DFT results

We ran DFT-r2SCAN on a neutral Sc vacancy (V(Sc)) (site 2 of 3) in GaN6Sc5 in Pmmm (48-atom cell) (remark: doubtful: the moment doesn't fit the electron count, so bands are partly filled on this k-mesh) and found that its net spin moment of the cell is 1.218 μB and its largest spin moment on one atom is 0.225 μB.

We ran r2SCAN+rVV10 on a substitutional Li impurity at the Ge site (Li(Ge)) in scheelite GeO4Zr (1 in 10) and found that its net spin moment of the cell is 3 μB and its largest spin moment on one atom is 0.516 μB.